Calculated properties

formula	space group	system	theory	result
monoclinic MgCd2ZnTe4	#8	(001) in-plane biaxial strain of +1%	PBE0@PBE	calculated band gap 2.33 eV
orthorhombic Fe7Pt	#65	-	PBE	volume 12.3 Å³ per atom
In2AlBi3	P3m1	-	PBEsol	elastic constant C33 66.43 GPa; elastic constant C44 14.43 GPa; Poisson's ratio (Hill average) 0.315; longitudinal speed of sound in a polycrystal 2.946 km/s; transverse speed of sound in a polycrystal 1.531 km/s; elastic Debye temperature 154.7 K
orthorhombic CuAlAsBr	#24	-	PBE0	calculated smallest direct gap 2.916 eV
rhombohedral GaAlN2	#160	3 GPa	PBEsol	calculated band gap 2.77 eV
Ti2RuFeO6	R3	-	LDA+U	net magnetic moment 0.40 μB per atom
monoclinic PdNi3Si4	#6	(001) in-plane biaxial strain of +3%	LDA	density of states within about 0.2 eV of the Fermi level 0.254 states/eV per atom; energy relative to the unstrained cell 17.98 meV/atom; mean in-plane stress, positive in tension 7.618 GPa
NaInCl4	R-3m	at 4.5 GPa	PBE+D3(BJ)	mean electron effective mass 0.47 electron masses